DFT results

Q: What does DFT-PBEsol give for Pb₅C₃Ge₂ [P3m1, no. 156]?
A: The mean atomic volume is 22.6 Å³/atom.

Task: estimate the DFT (LDA) result for 3R-MoSSe (under 1 GPa pressure).
Answer: mean atomic volume 17.8 Å³/atom